Task: estimate the SevenNet-0 (machine-learned potential) result for the neutral point defect Hᵢ in cubic PdCu₄In (space group F-43m) (24-atom cell, from the pure elements).
Answer: defect formation energy 0.15 eV